Computed values

- hexagonal InSc$_3$N$_4$ (P$\bar{6}$m2, no. 187): r²SCAN hole mass (harmonic mean over directions) 0.337 m_e
- stishovite (silica): r²SCAN+D3(BJ) hole mass (harmonic mean over directions) 1.230 m_e